DFT results

rutile TiO2/SiO2 (001) superlattice, 2 and 2 cation planes in turn, stress-free, space group P21, the ideal rutile cell's axes a ≤ b | DFT (PBEsol) (remark: not checked against measurements; functionals disagree on whether it's polar; the cell is polar, so this may be a frozen ferroelectric's response; undoped rutile TiO2 comes out much too soft) | P_ionic from formal oxidation states: 6.3 μC/cm²
Hf-doped SrTiO3 perovskite (3 Hf replacing Ti per 8 f.u.), single stress-free SQS cell, P1, axes a_pc ≤ b_pc ≤ c_pc | r2SCAN+rVV10 (remark: not checked against measurements; the cell is polar, so this may be a frozen ferroelectric's response; omits the quantum motion that keeps real SrTiO3 non-polar; includes local shifts around the defects) | P_ionic from formal oxidation states: 11.1 μC/cm²
BaTiO3 perovskite with 2 Al on Ti sites and 1 oxygen vacancy per 8 f.u., stress-free P4mm structure, most stable ordering found, pseudocubic frame with a ≤ b ≤ c | DFT-LDA (remark: not checked against measurements; the cell is polar, so this may be a frozen ferroelectric's response; includes local shifts around the defects) | P_ionic from formal oxidation states: 12.4 μC/cm²
Ce-doped anatase TiO2 (1 Ce replacing Ti per 16 f.u.), stress-free, space group C2, the ideal anatase cell's axes a ≤ b | r2SCAN+rVV10 (remark: not checked against measurements; the cell is polar, so this may be a frozen ferroelectric's response; includes local shifts around the defects) | P_ionic from formal oxidation states: 1.2 μC/cm²
Hf-doped SrTiO3 perovskite (1 Hf replacing Ti per 8 f.u.), stress-free, space group R3, pseudocubic axes a ≤ b ≤ c | DFT-LDA (remark: not checked against measurements; the cell is polar, so this may be a frozen ferroelectric's response; omits the quantum motion that keeps real SrTiO3 non-polar; includes local shifts around the defects) | P_ionic from formal oxidation states: 12.5 μC/cm²
(Gd, F) co-doped rutile TiO2 with 1 Gd replacing Ti and 1 F replacing O in 8 formula units, energetically most favorable arrangement found, stress-free (P1), referred to the ideal rutile cell with a ≤ b | DFT-LDA (remark: not checked against measurements; the cell is polar, so this may be a frozen ferroelectric's response; undoped rutile TiO2 comes out much too soft; includes local shifts around the defects) | P_ionic from formal oxidation states: 6.1 μC/cm²
anatase TiO2 with 1 Be for Ti and 1 interstitial Be in 16 formula units, lowest arrangement found, stress-free, space group P1, the ideal anatase cell's axes a ≤ b | r2SCAN+rVV10 (remark: not checked against measurements; the cell is polar, so this may be a frozen ferroelectric's response; includes local shifts around the defects) | P_ionic from formal oxidation states: 12.3 μC/cm²
Al-substituted rutile TiO2 (16-f.u. supercell, 2 Al_Ti, 1 oxygen vacancy), film orientation: (110), biaxial strain: +2%, space group: Cm, configuration: lowest in energy found, axes: ideal rutile cell with a ≤ b | DFT-LDA (remark: not checked against measurements; the rutile cell can't hold a distortion that may lower it; for one orientation of the dopants; the cell is polar, so this may be a frozen ferroelectric's response; undoped rutile TiO2 comes out much too soft; includes local shifts around the defects) | P_ionic from formal oxidation states: 12.6 μC/cm²
rutile TiO2 with 1 Si for Ti in 8 formula units, (110) film clamped to the lattice of SnO2, space group P1, the ideal rutile cell's axes a ≤ b | r2SCAN+rVV10 (remark: not checked against measurements; for one orientation of the dopants; the cell is polar, so this may be a frozen ferroelectric's response; undoped rutile TiO2 comes out much too soft; includes local shifts around the defects) | P_ionic from formal oxidation states: 12.4 μC/cm²
a (111) superlattice of perovskite SrTiO3 and BaZrO3, 3 and 1 cation planes in turn, stress-free, space group R3, pseudocubic axes a ≤ b ≤ c | r2SCAN+rVV10 (remark: not checked against measurements; functionals disagree on how polar it is; the cell is polar, so this may be a frozen ferroelectric's response; omits the quantum motion that keeps real SrTiO3 non-polar) | P_ionic from formal oxidation states: 5.1 μC/cm²
rutile TiO2, (100) film strained 25% of the way to the lattice of RhO2, space group Pnn2, the ideal rutile cell's axes | DFT (PBEsol) (remark: not checked against measurements; functionals disagree on whether it's polar; the cell is polar, so this may be a frozen ferroelectric's response; undoped rutile TiO2 comes out much too soft) | P_ionic from formal oxidation states: 12.6 μC/cm²
La/Sc co-substituted Sr2TiO4 (Ruddlesden-Popper phase, 1 La replacing Sr and 1 Sc replacing Ti in 4 f.u.), lowest arrangement found, stress-free, space group P1, the ideal Ruddlesden-Popper cell's axes a ≤ b | DFT (PBEsol) (remark: not checked against measurements; the cell is polar, so this may be a frozen ferroelectric's response; includes local shifts around the defects) | P_ionic from formal oxidation states: 4.3 μC/cm²
perovskite SrTiO3 with 2 N for O and 1 O vacancy in 8 formula units, lowest arrangement found, stress-free, space group P1, pseudocubic axes a ≤ b ≤ c | DFT-LDA (remark: not checked against measurements; functionals disagree on whether it's polar; the cell is polar, so this may be a frozen ferroelectric's response; omits the quantum motion that keeps real SrTiO3 non-polar; includes local shifts around the defects) | P_ionic from formal oxidation states: 5.5 μC/cm²
TiO2 in the rutile structure, (101) film at +1% biaxial strain, space group P21/c, the ideal rutile cell's axes | DFT-LDA (remark: not checked against measurements; undoped rutile TiO2 comes out much too soft) | P_ionic from formal oxidation states: 0.0 μC/cm²
CaTiO3 (perovskite, 8 f.u. cell, 4 Y in place of Ca, 4 Al in place of Ti), single stress-free SQS cell, P1, axes a_pc ≤ b_pc ≤ c_pc | DFT-LDA (remark: not checked against measurements; the perovskite cell's tilts and polarity may come from its cation order; the cell is polar, so this may be a frozen ferroelectric's response; includes local shifts around the defects) | P_ionic from formal oxidation states: 1.2 μC/cm²
rutile TiO2 with 1 Bi for Ti and 1 interstitial H in 8 formula units, lowest arrangement found, stress-free, space group P1, the ideal rutile cell's axes a ≤ b | DFT (PBEsol) (remark: not checked against measurements; the cell is polar, so this may be a frozen ferroelectric's response; undoped rutile TiO2 comes out much too soft; includes local shifts around the defects) | P_ionic from formal oxidation states: 18.6 μC/cm²
rutile TiO2, (110) film strained 25% of the way to the lattice of SnO2, space group Ima2, the ideal rutile cell's axes a ≤ b | DFT (PBEsol) (remark: not checked against measurements; functionals disagree on whether it's polar; the cell is polar, so this may be a frozen ferroelectric's response; undoped rutile TiO2 comes out much too soft) | P_ionic from formal oxidation states: 21.9 μC/cm²
Y-doped anatase TiO2 with 2 Y substituting for Ti and 1 oxygen vacancy per 16 formula units, stress-free P1 structure, lowest-energy arrangement identified, parent anatase axes, a ≤ b | r2SCAN+rVV10 (remark: not checked against measurements; the anatase cell is probably only metastable; functionals disagree on whether it's polar; the cell is polar, so this may be a frozen ferroelectric's response; includes local shifts around the defects) | P_ionic from formal oxidation states: 3.1 μC/cm²
rutile TiO2 supercell (16 formula units) with 1 Y and 1 Ta substituting for Ti atoms, space group Cm, lowest-energy configuration sampled, fully relaxed at zero pressure, a ≤ b in the parent rutile frame | r2SCAN+rVV10 (remark: not checked against measurements; the rutile cell can't hold a distortion that may lower it; functionals disagree on how polar it is; the cell is polar, so this may be a frozen ferroelectric's response; undoped rutile TiO2 comes out much too soft; includes local shifts around the defects) | P_ionic from formal oxidation states: 8.2 μC/cm²
Zr-doped SrTiO3 perovskite (1 Zr replacing Ti per 4 f.u.), (001) epilayer with -1% biaxial strain, sp. gr. P1, pseudocubic a ≤ b | DFT-LDA (remark: not checked against measurements; for one orientation of the dopants; the cell is polar, so this may be a frozen ferroelectric's response; omits the quantum motion that keeps real SrTiO3 non-polar; includes local shifts around the defects) | P_ionic from formal oxidation states: 9.0 μC/cm²
perovskite SrTiO3 with 3 Sn for Ti in 8 formula units, one quasi-random cell, stress-free, space group P1, pseudocubic axes a ≤ b ≤ c | DFT (PBEsol) (remark: not checked against measurements; functionals disagree on how polar it is; the cell is polar, so this may be a frozen ferroelectric's response; omits the quantum motion that keeps real SrTiO3 non-polar; includes local shifts around the defects) | P_ionic from formal oxidation states: 8.8 μC/cm²
B1-SrO/B1-BaO (001) superlattice, 1/1 cation-layer repeat, stress σ = 0, SG P4/mmm, axes a_pc ≤ b_pc | r2SCAN+rVV10 (remark: not checked against measurements; functionals disagree on whether it's polar; its symmetry isn't settled) | P_ionic from formal oxidation states: 0.0 μC/cm²
perovskite BaTiO3 with 4 Ca for Ba in 8 formula units, one quasi-random cell, stress-free, space group Pmm2, pseudocubic axes a ≤ b ≤ c | DFT (PBEsol) (remark: not checked against measurements; the perovskite cell's tilts and polarity may come from its cation order; the cell is polar, so this may be a frozen ferroelectric's response; includes local shifts around the defects) | P_ionic from formal oxidation states: 40.2 μC/cm²
Ca-doped BaZrO3 perovskite (1 Ca replacing Ba per 8 f.u.), stress-free, space group Pm, pseudocubic axes a ≤ b ≤ c | r2SCAN+rVV10 (remark: not checked against measurements; the cell is polar, so this may be a frozen ferroelectric's response; includes local shifts around the defects) | P_ionic from formal oxidation states: 8.4 μC/cm²
(B, F) co-doped rutile TiO2 with 1 B replacing Ti and 1 F replacing O in 8 formula units, energetically most favorable arrangement found, stress-free (P1), referred to the ideal rutile cell with a ≤ b | r2SCAN+rVV10 (remark: not checked against measurements; the cell is polar, so this may be a frozen ferroelectric's response; undoped rutile TiO2 comes out much too soft; includes local shifts around the defects) | P_ionic from formal oxidation states: 28.0 μC/cm²
perovskite SrTiO3, stress-free, space group I4/mcm, pseudocubic axes a ≤ b ≤ c | DFT-LDA (remark: not checked against measurements; functionals disagree on whether it's polar; the soft mode is very sensitive to the pseudopotentials; omits the quantum motion that keeps real SrTiO3 non-polar) | P_ionic from formal oxidation states: 0.0 μC/cm²
Ba-doped SrTiO3 perovskite (1 Ba replacing Sr per 8 f.u.), relaxed to zero stress, R3m symmetry, referred to the pseudocubic cell with a ≤ b ≤ c | r2SCAN+rVV10 (remark: not checked against measurements; functionals disagree on how polar it is; the cell is polar, so this may be a frozen ferroelectric's response; omits the quantum motion that keeps real SrTiO3 non-polar; includes local shifts around the defects) | P_ionic from formal oxidation states: 11.5 μC/cm²
Ruddlesden-Popper-type Sr5Ti4O13, stress-free, space group Ccce, the ideal Ruddlesden-Popper cell's axes a ≤ b | r2SCAN+rVV10 (remark: not checked against measurements; functionals disagree on whether it's polar; the soft mode is very sensitive to the pseudopotentials) | P_ionic from formal oxidation states: 0.0 μC/cm²
rutile TiO2 supercell (8 formula units) with 1 Y and 1 P substituting for Ti atoms, energetically most favorable arrangement found, stress-free (P1), referred to the ideal rutile cell with a ≤ b | DFT-LDA (remark: not checked against measurements; the cell is polar, so this may be a frozen ferroelectric's response; undoped rutile TiO2 comes out much too soft; includes local shifts around the defects) | P_ionic from formal oxidation states: 33.2 μC/cm²
SrTiO3 (perovskite, 8 f.u. cell, 1 Y in place of Sr, 1 Al in place of Ti), single stress-free SQS cell, P1, axes a_pc ≤ b_pc ≤ c_pc | DFT (PBEsol) (remark: not checked against measurements; the cell is polar, so this may be a frozen ferroelectric's response; omits the quantum motion that keeps real SrTiO3 non-polar; includes local shifts around the defects) | P_ionic from formal oxidation states: 12.4 μC/cm²
Al-substituted rutile TiO2 (8-f.u. supercell, 2 Al_Ti, 1 oxygen vacancy), most stable of the arrangements considered, (110) epilayer, 50% of the pseudomorphic strain on SnO2, symmetry Cm, ideal rutile lattice directions, a no longer than b | DFT-LDA (remark: not checked against measurements; functionals disagree on whether it's polar; the cell is polar, so this may be a frozen ferroelectric's response; undoped rutile TiO2 comes out much too soft; includes local shifts around the defects) | P_ionic from formal oxidation states: 22.2 μC/cm²
(K, Ta) co-doped Ruddlesden-Popper Sr2TiO4 (1 K on Sr sites and 1 Ta on Ti sites per 4 formula units), lowest arrangement found, stress-free, space group Pmm2, the ideal Ruddlesden-Popper cell's axes a ≤ b | DFT (PBEsol) (remark: not checked against measurements; the cell is polar, so this may be a frozen ferroelectric's response; includes local shifts around the defects) | P_ionic from formal oxidation states: 2.8 μC/cm²